Calculations on LaRhSi in P213, #198 with PBE yield a net magnetic moment of 0.00 μB per atom.

With r2SCAN, we obtain for ordered ZnSe0.8S0.2 in R3m, #160 a net magnetic moment of 0.00 μB per atom.